{"formula": "orthorhombic intermetallic CaPdPb₄", "sg": "Cmcm, #63", "case": "cell parameters taken from CaPdIn₄", "xc": "DFT-r2SCAN", "computed VBM–CBM gap [eV]": 0.00}